First-principles data

According to HSE06 hybrid DFT, Si on Zr's site next to interstitial O in monoclinic ZrO2 (P21/c) (charge -1, spin 1/2, about C1 symmetry, nucleus: O with 1 Si at 1.63 Å and 1 Zr at 2.26 Å, part of the defect and with the most spin) (remark: this charge is never the stable one) has an isotropic part of the ¹⁷O hyperfine tensor of -93.3 MHz, an electron–nuclear dipolar coupling constant T for ¹⁷O (A∥ = A<sub>iso</sub> + 2T) of -79.2 MHz, a ¹⁷O quadrupole coupling constant of -6.55 MHz, an electric field gradient asymmetry parameter of 0.70, an integrated spin magnetization in the atom's Voronoi volume of 0.469 electrons and an atomic s spin population ρ<sub>s</sub> (PAW sphere) of 0.014 electrons.